Computed values

Compound, Symmetry, Case, Functional, Result
Ge2SiSn, P3m1, +1.5% uniaxial strain along [11-20], LDA, mean atomic volume 25 Å³/atom
GeO8SiZr2, I-4, -, MACE-MPA-0 (machine-learned potential), E_form -2.9 eV atom⁻¹
La2CoTiO6, Fm-3m, -, PBEsol, magnetization M 0.1 μB per atom
Cl3I3Ru2, Amm2, -, rev-vdW-DF2, mass per unit volume 5.235 g/cm3; average nearest-neighbor distance 2.498 Å; lattice constant a 5.845 Å; lattice constant b 11.27 Å; c lattice constant 6.638 Å; average of the 8 shortest interatomic distances from the Ru site 2.627 Å